DFT results

[DFT (r2SCAN)] CdSn₅Te₆ (space group C2/m, No. 12), neutral Hᵢ, 36-atom cell, chemical potentials of the pure elements: defect formation energy = 1.1 eV